Calculated properties

| Crystal | Theory | Activation entropy at 298 K and 1 bar (from separated reactants, singlet path) [J/(mol K)] | Zero-point contribution to the activation enthalpy (from separated reactants, singlet path) [kJ/mol] |
|---|---|---|---|
| the gas-phase protolysis NbH3Cp2 + HI → NbH2Cp2I + H2 | ωB97X-D3(BJ) | -123.3 | 3.6 |
| metathesis reaction W(CH3)6 + SiH2Cl2 → W(CH3)5Cl + SiH2ClCH3 in the gas phase | ωB97X-D3(BJ) | -207.4 | 12.5 |
| the gas-phase protolysis SiBr2I2 + HI → SiBrI3 + HBr | ωB97X-D3(BJ) | -148.1 | -1.3 |
| the gas-phase protolysis Ti(CH3O)2Br2 + CH3OH → Ti(CH3O)3Br + HBr | ωB97X-D3(BJ) | -171.7 | -9.1 |